First-principles data

4-layer stack of InSe in AbbA BccB CaaC BccB stacking, stacking order: bottom → top, anions: uppercase; DFT (LDA) (remark: not checked against measurements); lattice constant (fixed at the monolayer value): 3.951 angstrom; electrostatic potential of the top vacuum region relative to the bottom one: -10.7 mV; out-of-plane 2D polarization (positive upward): -0.095 pC/m
amorphous Al2O3 with 7.2 OH per nm², reaction Ru(cymene)(chd) → Ru(cymene)* + chd (Ru(cymene)(chd) = (1,3-cyclohexadiene)(p-cymene)ruthenium), 1.11 nm² cell, gas at 10 Pa; transition-state theory on r2SCAN+rVV10 (remark: this method missed its lab check on sticking probabilities; a lower path may exist; crowded by its periodic images; includes a surface proton's move; one patch of a glass that a learned potential made; other bonds change too; the adsorbed product is no minimum; the products lie above the transition state; the saddle may be that of another motion; the slab has a lower form; with estimated vibrations); log10 of the net rate per site in s⁻¹ at 150 °C, for this reaction in the absence of competing ones: -31.0; log10 of the net rate per site in s⁻¹ at 250 °C, for this reaction in the absence of competing ones: -25.0; log10 of the net rate per site in s⁻¹ at 350 °C, for this reaction in the absence of competing ones: -21.0; log10 of the net rate per site in s⁻¹ at 450 °C, for this reaction in the absence of competing ones: -18.1
tetragonal (P42/nmc) HfO2 with Be on 6.25% of the cation sites and compensating vacancies on 3.12% of the O sites, stress-free, one quasi-random Hf30Be2O62 cell; DFT-PBEsol (remark: not checked against measurements; the tetragonal cell is distorted, and is tetragonal only on average); average high-frequency dielectric constant ε_∞: 4.98
2H-MoS2 (P63/mmc) with As on 1% of the S sites (3.7×10²⁰ cm⁻³), bulk layered crystal, periodic array of neutral dopants, at the undoped r2SCAN+rVV10 lattice, no spin-orbit coupling; TASK on r2SCAN+rVV10 geometries (remark: not checked against measurements); number of delocalised holes introduced per dopant: 1
Ir(111), with a quarter layer of O in fcc hollows (2×2), reacted hexafluorobutadiene (split into F (on Ir) and C4F5 (on Ir and O)), coverage 0.98 per nm²; r2SCAN on r2SCAN+rVV10 geometries (remark: other products may be lower); Φ (with adsorbate): 6.34 eV
amorphous oxide of In and Ga in the atomic ratio 1:2, O atom (bonded to 2 In and 1 Ga at 1.86 to 2.17 Å), pristine structure from quench run 1; r2SCAN with semicore states (remark: such values missed their lab check; a learned potential made the glass); C_Q(¹⁷O): 4.89 MHz
surface reaction MoOF_ads → MoO_ads + F_ads on single-crystal Mo(321); rev-vdW-DF2 (remark: this method missed its lab check); activation energy from the adsorbed reactant: 0.45 eV
one H atom captured in an O vacancy in a-InGaZnO_x (In:Ga:Zn = 4:2:3), two H–In bonds (1.89 Å, 1.90 Å), first O neighbour of H at 2.60 Å, defect in the +1 charge state; DFT (r2SCAN) (remark: a learned potential made the glass; this method's wavenumbers just missed their lab check); highest harmonic vibrational frequency of H: 1604 cm-1; Bader net charge on hydrogen: -0.47 e
amorphous InGaZnO4, O atom (bonded to 1 In and 2 Ga; to 1 In, 2 Ga and 1 Zn without the defect; 2.48 Å from the defect) at an O vacancy (charge +2; the missing O was bonded to 2 In, 1 Ga and 1 Zn; nearest metals Zn at 2.5 Å, In at 2.5 Å, Ga at 2.7 Å, In at 2.8 Å and Zn at 3.1 Å); HSE06 on r2SCAN geometries (remark: such values missed their lab check; a learned potential made the glass); C_Q(¹⁷O): 6.40 MHz
Na–Br pair (neutral atoms, isolated), lowest-energy electronic solution found, classical scattering integral over the repulsive part of the pair potential, Na impact on Br at rest, energy as E_lab; scalar-relativistic r2SCAN (remark: not checked against measurements); nuclear stopping cross section per target atom at a projectile energy of 129 eV: 138 eV Å²; nuclear stopping cross section per target atom at a projectile energy of 386 eV: 239 eV Å²; nuclear stopping cross section per target atom at a projectile energy of 1288 eV: 394 eV Å²; nuclear stopping cross section per target atom at a projectile energy of 3863 eV: 534 eV Å²
gas-phase dissociative electron attachment e⁻ + Ga(hfac) → Ga + hfac⁻, hfac: hexafluoroacetylacetonato; ωB97M-V//ωB97X-D3(BJ) (remark: not checked against measurements); thermochemical onset at 0 K: 0.58 eV
gas-phase electron-impact dissociative ionization e + Sc(NH2)2 → Sc(NH2)⁺ + NH2 + 2e; r2SCAN-D4//ωB97X-D3(BJ) (remark: not checked against measurements); thermochemical onset at 0 K: 9.78 eV
Ba-doped m-ZrO2 (P21/c), 3.12 cat% Ba, with 1.56% compensating O vacancies, ε_xx = ε_yy = +2% referred to the polar phase's (001) plane, this phase's own lowest-energy orientation, one SQS realization, Zr31BaO63; DFT (r2SCAN) (remark: not checked against measurements); average clamped static dielectric constant: 20.5; static permittivity normal to the film at fixed strain, with its long axis in the film's plane and its twofold axis in the film's plane: 22.7; average high-frequency dielectric constant ε_∞: 4.81; ε_min^S (static, smallest principal value): 17.4; intermediate principal static dielectric constant at constant strain: 21.2; maximum principal static dielectric constant, strain-clamped: 22.8
zincblende boron phosphide, Ta in an interstitial position; DD-RSH-CAM (remark: a lower state may be missing; spin-orbit coupling matters here, and is left out; less sure for a partly filled d or f shell; a charge may not be stable; this method missed its lab check); transition level ε(+1/+2) measured from the VBM: 0.15 eV; transition level ε(+1/+2) measured down from the CBM: 1.81 eV
clean Cu(111), ordered monolayer of the amine C8H19N (R-NH2 → RNH2*, R = octyl), Γ = 3.64 molecules nm⁻², 1/cell; rev-vdW-DF2 (remark: not checked against measurements); energy of reaction per attached molecule starting from the unfunctionalised substrate and the gas (negative if downhill): -1.22 eV; areal reaction energy ΔE/A (uncoated surface and gas as reference, ΔE < 0 favorable): -4.4 eV/nm²; work function of the unfunctionalized surface: 5.07 eV
gaseous ZrFCl3, name: trichlorofluorozirconium; PBE0-D3(BJ)//ωB97X-D3(BJ) (remark: not checked against measurements); AIE: 11.18 eV; vertical electron affinity (VEA): 0.73 eV; adiabatic electron affinity (AEA): 1.36 eV; vertical electron detachment energy of the anion: 2.20 eV
gas-phase reaction SiH3(NEt2) + NH3 → SiH3(NH2) + HNEt2; PBE0-D3(BJ); size of the imaginary frequency along the reaction coordinate at the transition state: 1341 cm-1; d_TS(N-H), breaking bond: 1.328 angstrom; d_TS(Si-N), breaking bond: 1.919 angstrom; N···H separation in the TS structure for the nascent bond: 1.256 angstrom; Si···N separation in the TS structure for the nascent bond: 2.019 angstrom
carbon [Fd-3m, #227], struck C lattice atom, PKA bonded to 4 C, 184-atom supercell, T = 0 K, recoil about 3° off [111] and 3° from the direction to a bonded neighbor, impact parameter 0.1 Å with the C atom 1.5 Å ahead, single trajectory at a PKA energy of 35.7 eV; r2SCAN molecular dynamics; potential energy relative to the perfect crystal at 2.45 fs: 12.56 eV; potential energy relative to the perfect crystal at 3.79 fs: 22.54 eV; potential energy relative to the perfect crystal at 5.23 fs: 14.07 eV; potential energy relative to the perfect crystal at 7.05 fs: 12.69 eV; potential energy relative to the perfect crystal at 11.37 fs: 20.13 eV; potential energy relative to the perfect crystal at 16.95 fs: 25.53 eV
the aqueous equilibrium [La(H2O)9]³⁺ ⇌ [La(OH)(H2O)7]²⁺ + H2O + H⁺; LC-ωPBE-D3(BJ)/SMD//B3LYP-D4 with no outer waters and a literature proton hydration energy (remark: the same calculation in ωB97M-V/SMD missed its lab check; the method's mean absolute error on like measurements is 4.1 log units); acid dissociation constant (pKa) at 25 °C: 12.1
defect-free O site near the all-amorphous interface of Al2O3 on InGa3Zn2O8, 5.2 Å into the amorphous Al2O3 from interface 1, total charge +1, reaction: O-H → H on another O, sought towards the channel's middle; HISS + transition-state theory with a kT/h prefactor (remark: one path at one site in one model; the reactants have a lower arrangement; not checked against measurements); log10(k_f/s⁻¹) with zero-point energy correction at 125 °C: 6.8; log10(k_f/s⁻¹) with zero-point energy correction at 400 °C: 9.6
(0001)-oriented wurtzite Ga0.67Sc0.33N between short-circuited titanium-terminated TiN(111) electrodes, thickness: 8 cation planes, alloy ordering: zigzag chains of the minority cation, electrodes: B1 TiN strained to the film, domain state: single; RPBE on r2SCAN+rVV10 geometries (remark: the same calculation in r2SCAN+rVV10 missed its lab check; an interface reacted; includes any change in the interface's bonding); Φ_n(P away from electrode) − Φ_n(P toward electrode): 0.70 eV
Zn and Ta co-doped wurtzite GaN (8.33% and 4.17% of cation sites, respectively), 0 GPa, one Ga42Zn4Ta2N48 quasirandom supercell, lowest of the unconstrained ferroelectric switching paths found, 48 formula units; r2SCAN+rVV10 (remark: not checked against measurements); ΔE_sw (switching barrier): 114.4 meV per formula unit
clean Ru(0001), surface Ru atom (bonded to 9 Ru, and to 2 C of the adsorbate; level with the adsorbate-free surface's top heavy atom) beside reacted PhSH (split into C6H5S (on Ru) and H (on Ru)), adsorbate coverage of 0.99 per nm²; r2SCAN on r2SCAN+rVV10 geometries (remark: other products may be lower); ground-state QTAIM charge of Ru: 0.10 e; Ru Bader charge (core-hole state, incl. hole charge): -0.20 e
wurtzite GaN alloyed with Sc at 8.33% of the cation sites, (0001) film, +3% epitaxial strain, one Ga44Sc4N48 SQS supercell; DFT-PBEsol (remark: the same calculation in r2SCAN+rVV10 missed its lab check); ion-clamped dielectric constant perpendicular to c: 6.24; ε_zz^∞ (z ∥ c): 6.28